Formula	Case	Functional	Remark	Result
hydroxylated α-cristobalite SiO2(101) with 4.9 single silanols per nm²	reaction O-Hf(NEtMe)3* + H → O-Hf(NEtMe)2(NMeCHMe)* + H2 (hydrogen abstraction by a radical; following O-H* + Hf(NEtMe)4 → O-Hf(NEtMe)3* + HNEtMe; the grafted Hf is bonded to one O and one OH of the surface), 1.63 nm² cell	ωB97M-V//r2SCAN+rVV10	not checked against measurements	adsorption energy before reaction (negative if bound) 0.17 eV; reaction energy (from the separated reactants to the separated products) -0.45 eV; reaction energy (from the separated reactants to the separated products, at the best site found) -0.54 eV; reaction energy (from the separated reactants to the adsorbed products, before desorption) -0.51 eV; desorption energy of the gaseous product 0.05 eV
free pair of neutral lutetium and thallium atoms	lowest electronic state found, head-on collision, by centre-of-mass energy	scalar-relativistic ωB97M-V	not checked against measurements; lacks spin-orbit coupling, which matters here	distance of closest approach (at 1 eV) 2.258 Å; distance of closest approach (at 3 eV) 2.107 Å; distance of closest approach (at 10 eV) 1.852 Å; distance of closest approach (at 30 eV) 1.576 Å; distance of closest approach (at 100 eV) 1.270 Å
amorphous ternary oxide containing indium and gallium in a mole ratio of 2 to 1	O atom (bonded to 1 In and 2 Ga at 1.84 to 2.23 Å), defect-free, quenched sample 2	r²SCAN	such values missed their lab check; a learned potential made the glass	quadrupole coupling C_Q of ¹⁷O 6.03 MHz; field-gradient asymmetry η 0.23
gas-phase reaction SeH(iBu) → Se + isobutane	-	CCSD(T)//PBE0-D3(BJ)	not checked against measurements	reaction enthalpy at 298 K 151.9 kJ/mol
a-In–Ga–Zn–O with cation ratio In:Ga:Zn = 1:3:2	Zn atom (bonded to 3 O; to 4 O without the defect; 2.70 Å from the defect) at an O vacancy (charge +2; the missing O was bonded to 2 Ga and 1 Zn; nearest metals Ga at 2.3 Å, Zn at 2.7 Å, Ga at 3.2 Å, Ga at 3.4 Å and Zn at 3.5 Å)	r²SCAN	not checked against measurements; a learned potential made the glass; without the cell's charged background, about 0.2 eV higher per unit of positive charge; with the core hole its sign may differ	initial-state Zn 1s binding-energy shift (relative to its element's mean in the defect-free film) 0.26 eV; initial-state Zn 1s binding-energy shift (relative to the same atom without the defect) 0.58 eV
bare α-Al2O3(0001)	surface O atom (bonded to 5 Al; 2.2 Å below the adsorbate-free surface's top heavy atom; one of 3 alike) beside reacted Cl2 (split into Cl (on O) and Cl (on Al)), coverage 0.73 per nm²	r2SCAN+rVV10	other products may be lower	shortest bond length O-Al 1.87 Å; longest bond length O-Al 2.16 Å
Ruddlesden-Popper Sr2TiO4 supercell (4 f.u.) containing 1 La on the Sr sublattice and 1 Al on the Ti sublattice	lowest arrangement found, stress-free, space group Pmm2	r2SCAN+rVV10	not checked against measurements	effective coordination number of La 8.5; largest displacement of La from its ideal site 0.02 Å; mean bond length of Ti 1.945 Å; shortest bond of Ti 1.914 Å; effective coordination number of Ti 5.8; largest displacement of Ti from its ideal site 0.05 Å
a-In–Ga–Zn–O with cation ratio In:Ga:Zn = 4:2:3	Ga atom (bonded to 4 O; 3.12 Å from the defect) at interstitial H (charge -1; as a hydroxyl; nearest metals Zn at 2.6 Å, In at 2.6 Å, In at 2.7 Å, Ga at 2.8 Å and Ga at 3.1 Å)	HSE06 on r2SCAN geometries	such values missed their lab check; a learned potential made the glass; it may ionize in a larger cell; metals trap two of the electrons, and in HSE06 such forms are almost never as stable as charge +1; the sign means little, as η is near 1	quadrupole coupling C_Q of ⁷¹Ga -8.6 MHz
a-In–Ga–Zn–O with cation ratio In:Ga:Zn = 2:1:2	nearest metal to an H on metal at an O vacancy holding one H (charge +1)	r2SCAN ΔSCF	not checked against measurements; a learned potential made the glass; without the cell's charged background, about 0.2 eV higher per unit of positive charge	core-level Ga 2p binding-energy shift (relative to its element's mean in the defect-free film, mean over 6 sites where that is Ga) 0.28 eV; core-level Ga 2p binding-energy shift (relative to its element's mean in the defect-free film, lowest of 6 sites where that is Ga) 0.14 eV; core-level Ga 2p binding-energy shift (relative to its element's mean in the defect-free film, highest of 6 sites where that is Ga) 0.42 eV
Gd,Ga-codoped polar orthorhombic (Pca2_1) Hf0.5Zr0.5O2 with Gd on 3.12% and Ga on 3.12% of the cation sites and compensating vacancies on 1.56% of the O sites	stress-free, one quasi-random Hf15Zr15GdGaO63 cell	PBEsol	-	mean static permittivity (at fixed strain) 25.2; static permittivity along the long axis a (at fixed strain) 21.6; static permittivity along b (at fixed strain) 26.6; static permittivity along the polar axis c (at fixed strain) 27.4
reaction Al(C2H5)2(dmap)* → Al(C2H5)(dmap)* + C2H5* on Al/Ni-terminated NiAl(110)	dmap: 1-dimethylamino-2-propoxide	rev-vdW-DF2	this method missed its lab check	activation barrier from the adsorbed reactant 0.31 eV; energy of the transition state relative to the gas-phase reactant -1.40 eV
wz-AlN:Zn,Hf with 16.7% Zn and 16.7% Hf as percentages of all cation sites	(0001) film at +1% biaxial strain, one quasi-random Al32Zn8Hf8N48 cell	r2SCAN+rVV10	-	density 5.283 g/cm³; effective polar phonon frequency (perpendicular to c) 580 cm-1; effective polar phonon frequency (along c) 466 cm-1
H/AlN(10-10) with 19.4 H atoms nm⁻² adsorbed on the originally clean surface	0.93 nm² cell	r2SCAN+rVV10	a rebuilt layer, which a real surface needn't reach; from a provisional projection	mean ICOHP of the intact back bonds to N before the modification (lifted surface Al bonded to 3 H of the added atoms) -7.38 eV; mean ICOHP of the intact back bonds to N after the modification (lifted surface Al bonded to 3 H of the added atoms) -5.66 eV
bare C54-TiSi2(001)	reaction Ru(chd)(CO)3 → Ru(chd)(CO)2* + CO* (with further changes of bonds; Ru(chd)(CO)3 = tricarbonyl(1,3-cyclohexadiene)ruthenium), 1.57 nm² cell, gas at 10 Pa	transition-state theory on rev-vdW-DF2//r2SCAN+rVV10	this method missed its lab check on sticking probabilities; other bonds change too; the slab has a lower form; with estimated vibrations	log10 of the reverse rate constant in s⁻¹ (250 °C) 1.3; log10 of the reaction probability per collision (250 °C) 0.0
clean (-111)-oriented monoclinic ZrO2 surface	O atom (in C2H3O2; bonded to C, and to Zr of the surface; one of 2 alike) of reacted acetic acid (split into C2H3O2 (on Zr) and H (on O)), coverage 0.75 per nm²	HSE06 ΔSCF on r2SCAN+rVV10 geometries	not checked against measurements; other products may be lower	core-level O 1s binding-energy shift (relative to O bonded to C in gaseous AcOH) -1.09 eV
tetragonal (P42/nmc) HfO2 with Lu on 18.8% of the cation sites and compensating vacancies on 4.69% of the O sites	stress-free, one quasi-random Hf26Lu6O61 cell	r2SCAN+rVV10	the tetragonal cell is distorted, and is tetragonal only on average; nearer to cubic than to tetragonal	effective coordination number of Lu 7.3; mean bond length of Lu 2.276 Å; effective coordination number of Hf 6.8; mean bond length of Hf 2.140 Å; effective coordination number of O 3.6; mean bond length of O 2.160 Å